- non-crystalline Ga-Zn oxide of metal composition Ga:Zn = 1:5, Zn atom (bonded to 3 O; to 4 O without the defect; 2.26 Å from the defect) at interstitial H (charge -1; as a hydroxyl; nearest metals Zn at 2.3 Å, Zn at 2.4 Å, Zn at 2.6 Å, Ga at 2.6 Å and Zn at 2.6 Å): r²SCAN (remark: not checked against measurements; a learned potential made the glass; metals trap two of the electrons, and in HSE06 such forms are almost never as stable as charge +1; includes a lasting rearrangement of the glass; without the cell's charged background, about 0.2 eV higher per unit of positive charge; with the core hole its sign may differ) Zn 1s XPS binding energy shift (initial-state approximation) referenced to the mean of all Zn sites in the defect-free film 0.89 eV, initial-state Zn 1s core-level shift (CLS) from the same atom's binding energy in the pristine structure 0.09 eV
- amorphous Ga-Zn oxide (Ga:Zn = 1:2), Zn atom (bonded to 4 O; 3.85 Å from the defect) at an O vacancy holding one H (charge -1; as H on metal; the missing O was bonded to 1 Ga and 3 Zn; nearest metals Zn at 1.7 Å, Ga at 1.9 Å, Zn at 1.9 Å, Zn at 2.0 Å and Zn at 3.5 Å): r²SCAN (remark: not checked against measurements; a learned potential made the glass; it may ionize in a larger cell; metals trap two of the electrons, and in HSE06 such forms are almost never as stable as charge +1; without the cell's charged background, about 0.2 eV higher per unit of positive charge; with the core hole its sign may differ) Zn 1s XPS binding energy shift (initial-state approximation) referenced to the mean of all Zn sites in the defect-free film 0.12 eV, initial-state Zn 1s core-level shift (CLS) from the same atom's binding energy in the pristine structure 0.10 eV